Relaxed structures from a DFT study of these cases:
- a Ga dangling bond (backed by three N) with Si in place of the Ga near the interface of HfO2 on GaN(0001)
- a Ga dangling bond (backed by three N) near the interface of HfO2 on GaN(0001)

They can include metastable forms and reference structures, such as a clean host or a free molecule. Learned potentials proposed many of the starting structures, and made any amorphous part.

A periodic cell (Ga74H3Hf36N75O73Si, charge +1, net moment 1 μB), relaxed in r2SCAN:
262
Lattice="11.4785 0 0 -0.4415 11.47 0 0.3635 -0.1144 23.3649" pbc="T T T"
N 6.719 0.42 0.078
N 8.949 2.603 0.073
N 5.778 3.378 0.077
N 2.566 3.976 0.111
N 10.98 4.726 0.14
N 4.893 6.378 0.111
N 1.836 7.026 0.132
N 10.253 7.873 0.093
N 0.999 10.253 0.107
N 0.571 1.589 0.174
N 7.001 8.635 0.204
N 4.166 9.345 0.21
N 8.012 5.637 0.264
N 9.33 10.927 0.323
N 3.67 0.977 0.367
Ga 4.37 4.568 0.717
Ga 0.558 8.43 0.696
Ga 8.818 9.077 0.714
Ga 8.484 0.847 0.776
Ga 10.733 2.912 0.808
Ga 7.547 3.788 0.775
Ga 1.261 5.264 0.794
Ga 9.838 6.108 0.819
Ga 5.841 10.079 0.837
Ga 2.801 10.594 0.762
Ga 5.395 1.627 0.868
Ga 2.246 2.2 0.892
Ga 6.631 6.858 0.937
Ga 3.556 7.604 0.882
Ga -0.335 11.387 0.98
N 8.468 0.762 2.748
N 4.443 4.572 2.72
N 0.515 8.391 2.704
N 8.883 9.134 2.722
N 5.38 1.54 2.804
N 2.268 2.256 2.83
N 10.678 3.002 2.784
N 7.576 3.814 2.752
N 1.357 5.317 2.76
N 9.778 6.099 2.777
N 6.665 6.853 2.845
N 3.578 7.618 2.814
N 5.826 9.975 2.796
N 2.73 10.665 2.759
N -0.373 11.414 2.88
Ga 6.713 0.272 3.422
Ga 3.61 0.977 3.403
Ga 8.903 2.534 3.402
Ga 5.797 3.334 3.391
Ga 2.696 4.057 3.399
Ga 11.085 4.799 3.405
Ga 8.02 5.586 3.422
Ga 4.887 6.331 3.423
Ga 1.798 7.103 3.393
Ga 10.227 7.892 3.37
Ga 7.129 8.663 3.399
Ga 4.057 9.415 3.398
Ga 0.983 10.138 3.418
Ga 9.309 10.913 3.399
Ga 0.504 1.748 3.458
N 6.702 0.236 5.372
N 3.602 0.987 5.36
N 0.497 1.758 5.404
N 8.9 2.524 5.374
N 5.805 3.308 5.352
N 2.705 4.061 5.365
N 11.091 4.813 5.376
N 8.012 5.589 5.382
N 4.91 6.351 5.376
N 1.814 7.108 5.364
N 10.219 7.88 5.351
N 7.128 8.643 5.365
N 4.047 9.401 5.364
N 0.954 10.156 5.381
N 9.325 10.927 5.362
Ga 8.461 0.737 6.004
Ga 5.371 1.51 5.966
Ga 2.276 2.266 5.98
Ga 10.659 3.039 6.03
Ga 7.574 3.8 5.993
Ga 4.473 4.569 5.989
Ga 1.377 5.328 6.005
Ga 9.78 6.099 6
Ga 6.677 6.864 5.998
Ga 3.581 7.624 5.996
Ga 0.497 8.378 6.006
Ga 8.892 9.146 5.987
Ga 5.807 9.918 5.992
Ga 2.724 10.672 5.992
Ga 11.095 11.434 5.988
N 5.383 1.489 7.912
N 2.274 2.265 7.932
N 4.486 4.569 7.938
N 2.718 10.671 7.947
N 11.531 -0.022 7.957
N 8.465 0.716 7.971
N 10.667 3.045 8.013
N 7.586 3.791 7.953
N 1.377 5.329 7.981
N 9.773 6.1 7.979
N 6.676 6.869 7.976
N 3.575 7.622 7.966
N 0.484 8.38 7.979
N 8.89 9.151 7.956
N 5.805 9.905 7.956
Ga 3.616 0.998 8.536
Ga 5.803 3.271 8.534
Ga 2.725 4.044 8.549
Ga 6.685 0.215 8.585
Ga 0.528 1.749 8.597
Ga 8.891 2.497 8.586
Ga 11.094 4.844 8.64
Ga 8 5.583 8.584
Ga 4.9 6.351 8.596
Ga 1.816 7.114 8.608
Ga 10.194 7.881 8.594
Ga 7.129 8.655 8.588
Ga 4.042 9.403 8.594
Ga 0.944 10.181 8.561
Ga 9.347 10.919 8.593
N 6.696 0.196 10.535
N 3.636 1.003 10.46
N 5.81 3.253 10.461
N 2.757 4.034 10.489
N 7.98 5.574 10.539
N 0.935 10.193 10.499
N 0.539 1.745 10.576
N 8.895 2.443 10.563
N 4.889 6.37 10.568
N 1.771 7.122 10.599
N 10.097 7.965 10.61
N 7.242 8.7 10.604
N 4.053 9.406 10.555
N 9.335 10.8 10.628
N 11.087 4.876 10.663
Ga 2.36 2.258 11.135
Ga 10.664 3.031 11.088
Ga 7.546 3.76 11.06
Ga 4.525 4.529 11.132
Ga 0.458 8.461 11.136
Ga 2.717 10.713 11.089
Ga 8.423 0.645 11.204
Ga 5.384 1.494 11.164
Ga 1.464 5.275 11.152
Ga 6.683 6.88 11.162
Ga 3.557 7.655 11.205
Si 8.879 9.148 11.168
Ga 11.587 -0.041 11.277
Ga 9.679 6.118 11.321
Ga 5.773 9.956 11.295
O 10.588 2.805 12.934
O 7.52 3.669 12.922
O 2.073 5.264 12.95
O 2.485 11.023 12.864
O 5.356 1.274 12.962
O 2.495 2.38 13.021
O 4.813 4.222 12.951
O 6.418 6.901 12.986
O 0.593 8.619 12.999
O 0.301 0.074 13.132
O 8.315 0.583 13.113
O 9.247 6.298 13.082
O 3.382 7.872 13.082
O 5.636 9.915 13.133
Hf 8.813 2.462 13.926
Hf 1.527 7.04 13.895
Hf 0.69 1.936 13.998
Hf 6.458 5.097 14.102
Hf 3.908 0.829 14.171
Hf 5.137 8.039 14.193
Hf 3.361 4.347 14.354
Hf 1.225 10.191 14.352
O 4.716 6.038 14.614
O 11.437 5.971 14.676
Hf 6.881 11.087 14.686
Hf 9.435 6.193 15.031
O 6.839 8.999 14.963
O 8.936 4.109 15.06
O 1.862 0.796 15.152
O 1.485 3.414 15.197
O 3.081 10.449 15.166
O 10.456 1.847 15.373
O 2.423 5.918 15.423
O 7.746 1.695 15.529
O 3.967 2.536 15.457
O 1.456 8.282 15.472
O 5.55 0.403 15.55
O 7.435 6.328 15.582
O 6.025 4.093 15.776
O 11.324 10.156 15.81
O 8.558 10.722 15.876
O 4.301 8.382 16.111
O 9.698 7.937 16.236
Hf 0.701 4.948 16.332
Hf 10.721 0.181 16.687
Hf 5.999 2.227 16.716
Hf 7.836 8.831 16.66
Hf 9.369 3.143 16.924
O 9.995 5.26 16.859
Hf 4.188 10.394 16.858
Hf 2.988 7.129 17.005
Hf 2.52 2.221 17.06
O 6.246 10.191 17.1
Hf 0.004 8.593 17.2
O 4.655 5.859 17.306
O 2.435 4.356 17.361
Hf 6.677 5.466 17.431
O 0.736 6.599 17.507
O 0.849 1.198 17.558
O 7.534 3.455 17.591
O 11.397 3.595 17.607
O 3.553 0.52 17.711
O 6.884 7.513 17.913
O 2.069 8.915 17.856
O 9.799 1.437 18.047
O 4.429 2.836 18.105
O 10.645 10.212 18.204
O 6.122 0.925 18.351
O 8.205 9.581 18.659
Hf 3.828 4.738 18.808
O 8.427 5.818 18.805
O 4.444 9.825 18.837
Hf 10.402 5.636 18.864
O 3.077 6.73 19.066
O 10.459 7.667 19.112
Hf 11.529 2.265 19.201
Hf 6.389 10.576 19.151
O 2.136 2.722 19.319
O 5.868 4.858 19.256
Hf 4.319 1.15 19.635
O 10.061 3.726 19.623
Hf 7.911 7.596 19.721
Hf 2.863 8.937 19.714
Hf 9.649 10.488 19.956
O 11.405 0.574 20.324
O 8.361 0.173 20.427
O 6.447 8.934 20.442
O 2.363 10.736 20.351
O 5.711 0.057 20.737
O 5.54 2.51 20.697
O 1.361 5.13 20.72
O 1.358 7.909 20.84
O 3.899 4.708 20.96
O 9.045 8.749 20.997
O 10.061 5.909 21.06
O 4.005 7.928 21.12
Hf 6.15 4.415 21.171
O 6.894 6.466 21.176
O 11.173 9.872 21.244
O 2.955 1.499 21.336
O 11.667 2.87 21.285
O 7.927 3.423 21.266
Hf 10.849 7.84 21.298
Hf 2.135 3.356 21.439
Hf 2.636 6.447 21.421
Hf 7.09 1.339 21.493
Hf 1.45 -0.051 21.619
Hf 9.98 3.932 21.663
Hf 5.782 8.032 22.059
H 8.272 5.762 22.638
H 3.989 0.967 22.713
H 9.799 10.816 22.676

A periodic cell (Ga74H3Hf36N75O73Si, charge +2), relaxed in r2SCAN:
262
Lattice="11.4785 0 0 -0.4415 11.47 0 0.3635 -0.1144 23.3649" pbc="T T T"
N 6.719 0.42 0.079
N 8.947 2.602 0.071
N 5.777 3.379 0.076
N 2.565 3.977 0.109
N 10.978 4.727 0.139
N 4.894 6.38 0.113
N 1.835 7.028 0.133
N 10.253 7.875 0.095
N 0.999 10.253 0.11
N 0.57 1.588 0.171
N 7.003 8.636 0.209
N 4.168 9.346 0.213
N 8.012 5.638 0.266
N 9.33 10.925 0.328
N 3.669 0.978 0.364
Ga 4.369 4.569 0.714
Ga 0.558 8.431 0.694
Ga 8.819 9.076 0.714
Ga 8.484 0.846 0.774
Ga 10.732 2.912 0.799
Ga 7.547 3.788 0.77
Ga 1.26 5.265 0.79
Ga 9.837 6.109 0.816
Ga 5.843 10.08 0.837
Ga 2.802 10.595 0.757
Ga 5.394 1.628 0.863
Ga 2.245 2.201 0.886
Ga 6.63 6.859 0.937
Ga 3.556 7.604 0.879
Ga -0.336 11.387 0.979
N 7.575 3.813 2.749
N 4.443 4.571 2.718
N 0.515 8.39 2.708
N 8.883 9.133 2.73
N 8.469 0.761 2.751
N 5.379 1.54 2.801
N 2.268 2.255 2.827
N 10.677 3.001 2.779
N 1.358 5.315 2.758
N 9.778 6.1 2.78
N 6.665 6.853 2.849
N 3.578 7.618 2.813
N 5.826 9.973 2.8
N 2.731 10.666 2.757
N -0.374 11.414 2.883
Ga 6.71 0.273 3.414
Ga 3.609 0.978 3.396
Ga 0.505 1.75 3.449
Ga 8.903 2.536 3.394
Ga 5.796 3.334 3.384
Ga 2.696 4.056 3.392
Ga 11.087 4.796 3.396
Ga 8.02 5.583 3.413
Ga 4.885 6.329 3.416
Ga 1.799 7.1 3.385
Ga 10.228 7.891 3.367
Ga 7.129 8.662 3.397
Ga 4.056 9.414 3.39
Ga 0.985 10.139 3.409
Ga 9.309 10.913 3.396
N 5.804 3.307 5.35
N 6.699 0.237 5.369
N 3.601 0.987 5.357
N 0.497 1.759 5.4
N 8.9 2.525 5.371
N 2.705 4.06 5.361
N 11.094 4.809 5.372
N 8.012 5.584 5.379
N 4.908 6.347 5.373
N 1.817 7.103 5.361
N 10.219 7.878 5.365
N 7.129 8.641 5.38
N 4.045 9.398 5.36
N 0.956 10.156 5.378
N 9.325 10.924 5.376
Ga 8.454 0.744 5.987
Ga 5.368 1.512 5.96
Ga 2.277 2.267 5.973
Ga 10.659 3.037 6.023
Ga 7.571 3.796 5.987
Ga 4.471 4.565 5.983
Ga 1.378 5.324 5.999
Ga 9.78 6.085 5.983
Ga 6.673 6.851 5.982
Ga 3.582 7.621 5.988
Ga 0.51 8.377 5.989
Ga 8.892 9.143 5.975
Ga 5.799 9.923 5.976
Ga 2.726 10.674 5.984
Ga 11.105 11.437 5.97
N 5.382 1.488 7.909
N 2.275 2.264 7.927
N 4.485 4.565 7.935
N 2.717 10.671 7.942
N 11.541 -0.019 7.951
N 8.455 0.723 7.965
N 10.665 3.04 8.012
N 7.584 3.788 7.951
N 1.376 5.326 7.979
N 9.774 6.083 7.973
N 6.672 6.853 7.972
N 3.579 7.619 7.963
N 0.501 8.38 7.97
N 8.89 9.148 8.014
N 5.795 9.91 7.951
Ga 3.614 0.998 8.531
Ga 5.8 3.269 8.531
Ga 2.726 4.04 8.547
Ga 10.233 7.845 8.526
Ga 7.084 8.636 8.525
Ga 9.354 10.961 8.526
Ga 6.678 0.218 8.584
Ga 0.534 1.756 8.594
Ga 8.89 2.502 8.586
Ga 11.1 4.832 8.64
Ga 8.001 5.572 8.583
Ga 4.892 6.34 8.596
Ga 1.827 7.104 8.606
Ga 4.032 9.4 8.592
Ga 0.951 10.182 8.555
N 6.692 0.194 10.534
N 3.632 1.002 10.454
N 5.809 3.253 10.459
N 2.756 4.032 10.487
N 7.985 5.566 10.538
N 0.935 10.193 10.492
N 0.536 1.741 10.572
N 8.894 2.431 10.562
N 4.891 6.368 10.566
N 1.773 7.119 10.595
N 10.107 7.961 10.605
N 7.246 8.694 10.616
N 4.052 9.403 10.552
N 11.086 4.873 10.666
Si 8.884 9.141 10.717
N 9.328 10.79 10.654
Ga 2.36 2.258 11.138
Ga 10.662 3.024 11.093
Ga 7.543 3.748 11.065
Ga 4.522 4.525 11.14
Ga 0.486 8.466 11.143
Ga 2.72 10.715 11.092
Ga 8.4 0.654 11.23
Ga 5.373 1.5 11.163
Ga 1.466 5.271 11.159
Ga 6.681 6.849 11.174
Ga 3.56 7.651 11.214
Ga 11.617 -0.037 11.291
Ga 9.675 6.09 11.339
Ga 5.743 9.981 11.315
O 10.584 2.8 12.934
O 7.529 3.668 12.922
O 2.08 5.265 12.948
O 2.475 11.021 12.861
O 5.346 1.268 12.954
O 2.489 2.374 13.018
O 4.816 4.219 12.954
O 6.427 6.899 12.986
O 0.579 8.614 12.995
O 0.285 0.07 13.135
O 8.317 0.57 13.125
O 9.257 6.35 13.083
O 3.383 7.872 13.082
O 5.637 9.906 13.137
Hf 8.816 2.457 13.944
Hf 1.525 7.037 13.9
Hf 0.687 1.941 14.009
Hf 6.465 5.091 14.114
Hf 3.901 0.833 14.173
Hf 5.14 8.037 14.203
Hf 3.367 4.349 14.366
Hf 1.224 10.188 14.361
O 4.724 6.039 14.613
O 11.438 5.964 14.671
Hf 6.881 11.09 14.734
Hf 9.44 6.197 15.041
O 6.856 8.995 14.955
O 1.854 0.789 15.148
O 8.926 4.114 15.061
O 1.486 3.419 15.19
O 3.082 10.452 15.162
O 10.455 1.853 15.375
O 2.427 5.923 15.421
O 7.749 1.69 15.544
O 3.958 2.539 15.458
O 1.458 8.286 15.467
O 5.54 0.417 15.553
O 7.437 6.331 15.585
O 6.019 4.092 15.778
O 11.323 10.153 15.813
O 8.569 10.72 15.882
O 4.305 8.386 16.107
O 9.702 7.934 16.239
Hf 0.705 4.948 16.334
Hf 10.73 0.182 16.696
Hf 5.994 2.231 16.73
Hf 7.841 8.823 16.665
Hf 9.37 3.146 16.937
O 10.003 5.26 16.859
Hf 4.185 10.4 16.859
Hf 2.991 7.13 17.009
Hf 2.521 2.226 17.073
O 6.253 10.21 17.073
Hf 0.011 8.595 17.212
O 4.657 5.864 17.306
O 2.443 4.362 17.355
Hf 6.676 5.472 17.438
O 0.744 6.603 17.502
O 0.853 1.195 17.563
O 7.532 3.462 17.594
O 11.406 3.589 17.601
O 3.555 0.523 17.716
O 6.875 7.521 17.916
O 2.075 8.921 17.854
O 9.8 1.44 18.05
O 4.43 2.838 18.11
O 10.647 10.216 18.208
O 6.126 0.927 18.355
O 8.204 9.582 18.656
Hf 3.829 4.742 18.811
O 8.432 5.833 18.797
O 4.456 9.82 18.828
Hf 10.406 5.647 18.866
O 3.078 6.733 19.067
O 10.485 7.676 19.11
Hf 6.393 10.58 19.146
Hf 11.528 2.269 19.203
O 2.132 2.736 19.317
O 5.868 4.863 19.259
Hf 4.32 1.146 19.646
O 10.059 3.733 19.613
Hf 7.903 7.601 19.728
Hf 2.87 8.941 19.715
Hf 9.65 10.492 19.959
O 11.411 0.576 20.324
O 8.362 0.174 20.424
O 6.448 8.942 20.446
O 2.375 10.742 20.353
O 5.715 0.055 20.736
O 5.541 2.509 20.701
O 1.356 5.139 20.721
O 1.365 7.92 20.842
O 3.897 4.711 20.961
O 9.049 8.748 20.992
O 10.06 5.915 21.055
O 4.009 7.931 21.12
Hf 6.148 4.415 21.175
O 6.893 6.469 21.178
O 11.172 9.876 21.25
O 2.953 1.507 21.333
O 11.663 2.876 21.282
O 7.927 3.426 21.264
Hf 10.855 7.845 21.296
Hf 2.132 3.364 21.436
Hf 2.637 6.453 21.422
Hf 7.093 1.339 21.493
Hf 1.453 -0.049 21.618
Hf 9.976 3.938 21.657
Hf 5.782 8.037 22.06
H 8.271 5.766 22.64
H 3.989 0.969 22.71
H 9.802 10.813 22.681

A periodic cell (Ga74H3Hf36N75O73Si), relaxed in r2SCAN:
262
Lattice="11.4785 0 0 -0.4415 11.47 0 0.3635 -0.1144 23.3649" pbc="T T T"
N 6.72 0.417 0.073
N 8.951 2.601 0.07
N 5.779 3.373 0.073
N 2.568 3.972 0.106
N 10.982 4.723 0.137
N 4.895 6.375 0.105
N 1.837 7.022 0.123
N 10.253 7.87 0.089
N 0.999 10.25 0.102
N 0.572 1.586 0.173
N 7.001 8.633 0.197
N 4.166 9.343 0.203
N 8.013 5.634 0.26
N 9.331 10.924 0.316
N 3.671 0.974 0.363
Ga 4.372 4.565 0.713
Ga 0.559 8.427 0.692
Ga 8.817 9.075 0.711
Ga 8.485 0.844 0.773
Ga 10.735 2.91 0.808
Ga 7.548 3.785 0.772
Ga 1.263 5.261 0.79
Ga 9.838 6.105 0.816
Ga 5.84 10.075 0.833
Ga 2.801 10.591 0.759
Ga 5.395 1.623 0.866
Ga 2.247 2.198 0.889
Ga 6.631 6.856 0.933
Ga 3.556 7.602 0.875
Ga -0.335 11.383 0.977
N 8.469 0.761 2.741
N 7.576 3.813 2.746
N 4.444 4.571 2.714
N 0.516 8.39 2.697
N 8.883 9.133 2.714
N 5.381 1.539 2.799
N 2.269 2.255 2.826
N 10.679 3.001 2.78
N 1.358 5.316 2.755
N 9.778 6.098 2.771
N 6.665 6.852 2.839
N 3.578 7.618 2.807
N 5.826 9.974 2.789
N 2.731 10.664 2.754
N -0.372 11.413 2.875
Ga 6.714 0.27 3.421
Ga 3.61 0.976 3.402
Ga 8.904 2.533 3.402
Ga 5.798 3.333 3.39
Ga 2.696 4.057 3.398
Ga 11.085 4.8 3.406
Ga 8.021 5.586 3.421
Ga 4.888 6.332 3.421
Ga 1.798 7.103 3.393
Ga 10.227 7.892 3.37
Ga 7.13 8.663 3.399
Ga 4.058 9.415 3.398
Ga 0.983 10.136 3.419
Ga 9.31 10.912 3.4
Ga 0.505 1.746 3.457
N 5.805 3.309 5.347
N 10.219 7.882 5.342
N 6.703 0.237 5.365
N 3.602 0.987 5.356
N 0.497 1.759 5.399
N 8.901 2.525 5.369
N 2.705 4.062 5.361
N 11.091 4.816 5.373
N 8.013 5.591 5.375
N 4.909 6.353 5.37
N 1.812 7.11 5.36
N 7.129 8.645 5.356
N 4.047 9.402 5.359
N 0.954 10.156 5.376
N 9.326 10.927 5.355
Ga 8.464 0.736 6.008
Ga 5.373 1.51 5.966
Ga 2.275 2.266 5.982
Ga 10.659 3.041 6.031
Ga 7.576 3.802 5.993
Ga 4.475 4.571 5.989
Ga 1.376 5.33 6.007
Ga 9.78 6.106 6.006
Ga 6.678 6.869 6.001
Ga 3.58 7.626 5.997
Ga 0.492 8.379 6.015
Ga 8.892 9.147 5.997
Ga 5.81 9.918 5.995
Ga 2.723 10.671 5.995
Ga 11.094 11.434 5.993
N 5.382 1.492 7.908
N 2.275 2.268 7.93
N 7.586 3.794 7.947
N 4.486 4.573 7.935
N 8.891 9.154 7.947
N 5.807 9.908 7.949
N 2.717 10.673 7.945
N 11.532 -0.02 7.95
N 8.467 0.719 7.964
N 10.668 3.049 8.008
N 1.377 5.333 7.977
N 9.772 6.107 7.976
N 6.675 6.874 7.966
N 3.572 7.625 7.963
N 0.477 8.383 7.978
Ga 3.617 0.999 8.536
Ga 5.805 3.273 8.531
Ga 2.725 4.048 8.548
Ga 6.69 0.214 8.583
Ga 0.526 1.747 8.598
Ga 8.892 2.497 8.584
Ga 11.089 4.851 8.64
Ga 7.999 5.592 8.582
Ga 4.904 6.358 8.595
Ga 1.81 7.122 8.611
Ga 10.179 7.893 8.642
Ga 7.141 8.663 8.623
Ga 4.048 9.407 8.595
Ga 0.939 10.181 8.566
Ga 9.347 10.911 8.627
N 6.699 0.2 10.53
N 3.639 1.006 10.46
N 5.811 3.255 10.457
N 2.759 4.038 10.487
N 7.973 5.581 10.532
N 0.935 10.195 10.503
N 0.544 1.75 10.577
N 8.895 2.457 10.558
N 4.887 6.372 10.564
N 1.771 7.128 10.6
N 10.092 7.965 10.626
N 7.228 8.705 10.596
N 4.052 9.413 10.553
N 9.344 10.821 10.611
N 11.089 4.877 10.657
Ga 2.361 2.261 11.129
Ga 10.666 3.037 11.08
Ga 7.548 3.771 11.052
Ga 4.529 4.535 11.122
Ga 1.461 5.281 11.143
Ga 6.687 6.911 11.149
Ga 0.429 8.461 11.135
Ga 2.714 10.712 11.085
Ga 8.443 0.638 11.179
Ga 5.393 1.492 11.158
Ga 3.555 7.661 11.194
Ga 11.561 -0.046 11.267
Ga 9.677 6.144 11.308
Ga 5.799 9.938 11.278
Si 8.865 9.173 11.447
O 10.598 2.814 12.933
O 7.51 3.67 12.918
O 4.815 4.228 12.944
O 2.071 5.265 12.949
O 2.5 11.026 12.864
O 5.366 1.283 12.96
O 2.505 2.389 13.02
O 6.404 6.902 12.982
O 0.622 8.628 13.001
O 0.327 0.085 13.13
O 8.305 0.624 13.092
O 9.229 6.201 13.081
O 3.384 7.869 13.079
O 5.622 9.926 13.129
Hf 8.815 2.476 13.908
Hf 1.535 7.045 13.89
Hf 0.699 1.936 13.986
Hf 6.463 5.106 14.087
Hf 3.923 0.824 14.165
Hf 5.136 8.039 14.183
Hf 3.364 4.349 14.343
Hf 1.229 10.197 14.341
O 4.714 6.034 14.615
Hf 6.895 11.075 14.618
O 11.438 5.983 14.677
Hf 9.431 6.191 15.018
O 6.813 9.005 14.972
O 8.934 4.111 15.062
O 1.88 0.809 15.154
O 1.491 3.413 15.2
O 3.086 10.447 15.167
O 10.463 1.847 15.368
O 2.421 5.917 15.426
O 5.575 0.385 15.537
O 7.757 1.706 15.521
O 3.985 2.534 15.451
O 1.455 8.279 15.479
O 7.433 6.335 15.579
O 6.038 4.096 15.771
O -0.147 10.165 15.805
O 8.549 10.723 15.866
O 4.296 8.379 16.116
O 9.697 7.942 16.233
Hf 0.699 4.949 16.325
Hf 10.711 0.181 16.673
Hf 6.013 2.222 16.694
Hf 7.832 8.837 16.652
Hf 9.366 3.139 16.91
O 9.988 5.26 16.854
Hf 4.2 10.392 16.852
Hf 2.524 2.214 17.038
Hf 2.985 7.13 17.003
O 6.243 10.167 17.131
Hf -0.001 8.593 17.184
O 4.655 5.856 17.304
O 2.429 4.35 17.364
Hf 6.68 5.462 17.42
O 0.846 1.203 17.548
O 0.723 6.595 17.514
O 7.536 3.449 17.591
O 11.389 3.604 17.61
O 3.554 0.516 17.7
O 6.895 7.506 17.91
O 2.059 8.906 17.861
O 9.801 1.434 18.043
O 4.432 2.832 18.096
O 10.645 10.21 18.197
O 6.119 0.92 18.343
O 8.209 9.577 18.66
Hf 3.829 4.731 18.799
O 8.426 5.802 18.808
O 4.432 9.836 18.844
Hf 10.402 5.625 18.857
O 3.077 6.725 19.067
O 10.428 7.658 19.116
Hf 11.533 2.262 19.192
O 5.87 4.856 19.25
Hf 6.388 10.57 19.157
O 2.143 2.712 19.319
Hf 4.323 1.153 19.617
O 10.066 3.72 19.63
Hf 7.926 7.591 19.709
Hf 2.858 8.937 19.711
Hf 9.649 10.485 19.95
O 11.402 0.574 20.32
O 2.35 10.732 20.346
O 8.361 0.173 20.427
O 6.448 8.924 20.434
O 5.709 0.061 20.736
O 5.542 2.511 20.688
O 1.361 5.121 20.709
O 1.35 7.901 20.833
O 3.901 4.706 20.955
O 9.042 8.753 21.003
O 10.064 5.903 21.065
O 4.003 7.926 21.12
Hf 6.154 4.416 21.161
O 6.901 6.463 21.171
O 11.174 9.869 21.238
O 2.959 1.491 21.336
O 11.675 2.864 21.285
O 7.929 3.421 21.264
Hf 10.842 7.837 21.295
Hf 2.141 3.349 21.43
Hf 2.634 6.442 21.409
Hf 7.088 1.34 21.49
Hf 1.446 -0.05 21.616
Hf 9.986 3.927 21.663
Hf 5.785 8.025 22.051
H 8.273 5.757 22.633
H 3.988 0.964 22.709
H 9.799 10.812 22.669
